| Compound | Space group | Case | Theory | Remark | Result |
|---|---|---|---|---|---|
| IrPtGe4 | - | (110) surface slab, approximately 8 Å thick, with Co on the outermost Ir sites | DFT (r2SCAN) | - | electronic density of states near the Fermi level (within about 0.2 eV) 0.555 states/eV per atom |
| ZnInNO | Pca2_1, #29 | - | DFT (PBEsol) | - | median energy of optical excitations 3.580 eV |
| Sc4Ru2PdGa | R-3m, #166 | - | hybrid DFT (HSE06) | doubtful: it includes the strain energy of another functional's geometry | E_form -0.83 eV/atom |
| RbBS3 | P2_1/c, #14 | (001) slab, film thickness 5.6 Å | HISS | - | CBM depth below vacuum 1.89 eV |